First-principles data

ωB97M-V//r2SCAN+rVV10 gives the reaction N-H* + Ru(EtCp)(dmpd) → N-Ru(EtCp)* + Hdmpd (Ru(EtCp)(dmpd) = (2,4-dimethylpentadienyl)(ethylcyclopentadienyl)ruthenium) at a full inhibitor layer of acetic acid (bound by AcOH + NH2* → C2H3O2* + NH3; 4.3 per nm²) on amorphous Si3N4 with 4.3 NH2 and 4.3 NH per nm² (1.16 nm² cell) (remark: not checked against measurements; from a constrained structure, not a true saddle; its edge-sharing tetrahedra may be unusually reactive; one patch of a glass that a learned potential made; the slab has a lower form) a transition-state energy (relative to the separated reactants) of 1.81 eV, an activation barrier (from the adsorbed state) of 2.92 eV and a shift of the transition-state energy by the inhibitor (inhibited less uninhibited surface, each at its best site) of 1.33 eV.
scalar-relativistic LDA predicts that the Be–Tc pair (neutral atoms, isolated) (lowest state found, referenced to the free atoms) (remark: not checked against measurements) has an interaction energy (0.35 Å apart) of 1023.9 eV, an interaction energy (0.4 Å apart) of 719.5 eV, an interaction energy (0.45 Å apart) of 517.4 eV, an interaction energy (0.5 Å apart) of 380.6 eV, an interaction energy (0.6 Å apart) of 218.0 eV and an interaction energy (0.7 Å apart) of 130.1 eV.
LAK on r2SCAN geometries gives an O atom (bonded to 1 Ga and 2 Zn at 1.82 to 1.99 Å) (the higher in coupling of 2 such) in amorphous Ga-Zn oxide (Ga:Zn = 2:1) (defect-free, quenched sample 1) (remark: such values missed their lab check; a learned potential made the glass) a quadrupole coupling C_Q of ¹⁷O of 3.94 MHz.
PBEsol on HSE06 geometries gives an aluminum–gallium defect pair (Al_Si–Ga_Si) in diamond cubic elemental silicon (charge -1, spin 1/2, about C3v symmetry, nucleus: Ga with 3 Si at 2.37 Å and 1 Al at 2.60 Å, part of the defect and with the most spin) a net spin on the atom (in its Voronoi cell) of 0.218 electrons.
PBE0-D3(BJ) gives the gas-phase reaction Zn(acac)2 + HF → ZnF(acac) + Hacac (acac: acetylacetonato) (remark: not checked against measurements; the saddle lies below the separated products; the barrier from the reactants' complex may be much higher) an activation enthalpy at 298 K (one step, from separated reactants) of 3.2 kJ/mol and an activation entropy at 298 K and 1 bar (one step, from separated reactants) of -130 J/(mol K).
DFT (r2SCAN) predicts that substitutional phosphorus on the oxygen site (P_O) in rocksalt magnesium monoxide (spin state with total moment 0 μB for defect charge +5 and 1 μB for defect charge +4) (remark: it has rearranged away from the named sites; one charge is never the lowest (negative U); an unsure charge correction; this method missed its lab check) has a transition level above valence band (+5/+4) of 1.10 eV and a transition level below conduction band (+5/+4) of 4.60 eV.
r2SCAN + harmonic transition-state theory predicts that a threefold-coordinated Ga atom with one dangling bond and three N neighbours, near the interface between Si3N4 and the polar faces of Al0.25Ga0.75N (0.6 Å into the Al0.25Ga0.75N from interface 1, the metal face, (0001), of Al0.25Ga0.75N against Si3N4, total charge 0, reaction: Ga• + H2O → Ga-OH + H) (remark: one path at one site in one model; the bonds that change differ from those named; a higher saddle may be missing; the products have a lower arrangement; only H's modes are counted; no tunnelling; not checked against measurements) has a kinetic isotope effect on the reverse rate, hydrogen over deuterium (at 125 °C) of 1.7 and a kinetic isotope effect on the reverse rate, hydrogen over deuterium (at 400 °C) of 1.6.
B3LYP-D4/C-PCM predicts that the oxidation of the Si–Ge bond in Si(OSiH3)2(GeH3)-GeH3 (a cluster model of native-oxide-covered SiGe) by aqueous H2O2 (with 3 extra water molecules treated explicitly, 1 mol L⁻¹ etchant, oxidation via a multistep mechanism) (remark: this method missed its lab check; ωB97M-V's barriers for Ge and SiGe are far above those from measured etch rates) has a Gibbs energy rise at 25 °C (between the two points that set ωB97M-V's barrier) of 94.7 kJ/mol.
PBE0-D3(BJ) on r2SCAN+rVV10 geometries gives one Ar atom in a-Nb2O5 (bottleneck of one cell, ring = 7 Nb + 7 O, d(bottleneck center–nearest atom) = 1.86 Å in the unperturbed host, guest–host d_min = 2.46 Å for Ar···O) (remark: not checked against measurements; a learned potential made the glass; bonds of the glass change) a barrier to permeation (highest point of the easiest path through the glass, relative to the free gas) of 2.45 eV and a barrier to diffusion (highest point of the easiest path through the glass, relative to the lowest site) of 2.56 eV.
RPBE on rescaled r2SCAN geometries predicts that F migration by the interstitial mechanism in TiSi2 (Cmcm) (remark: not checked against measurements) has a migration barrier for diffusion in three dimensions (without zero-point energy) of 0.63 eV and a migration barrier for diffusion in three dimensions (with zero-point energy from r2SCAN) of 0.61 eV.
optB88-vdW//rev-vdW-DF2 gives the reaction AlH3(N(CH3)3)* → AlH3* + N(CH3)3* on Al-terminated θ-CuAl2(001) precovered with 1.1 dmap per nm² (1.83 nm² cell, dmap: 1-dimethylamino-2-propoxide) (remark: the same calculation in rev-vdW-DF2 missed its lab check on clean surfaces' barriers; the surface itself rearranges; no saddle was found on the path; the clean surface's cell may differ in width) an energy of the proposed path's top less that on the clean surface, both relative to the gas of -0.14 eV.
Experimentally, Al3Ta (phase not stated) has a work function of 3 eV (1500 K, approximate). r2SCAN+rVV10//rev-vdW-DF2 gives a (101)-oriented surface of Al3Ta (tantalum trialuminide) (#139) (outer planes as cut: Ta/Al/Al/Al at depths of 0.0/0.9/1.8/2.6 Å, axes: 3.8 × 3.8 × 8.6 Å) (remark: not checked against measurements) a work function of 3.5 eV.